Simulation summary

Calculations on rhombohedral LuMgBC₂ in R3m, no. 160 with r²SCAN yield a density of 5.81 g/cm³, an energy above competing phases of 185 meV/atom and a cohesive energy of 5.69 eV/atom.

Calculations on CsI in P63/mmc (no spin) with PBE yield a density of 2.88 g/cm³ and a cohesive energy of 2.55 eV/atom. Measurements on CsI (CsCl structure, Pm-3m) find a density of 4.52 g/cm³ (295 K). Measurements on CsI (Pm-3m) find a cohesive energy of 2.68 eV per atom.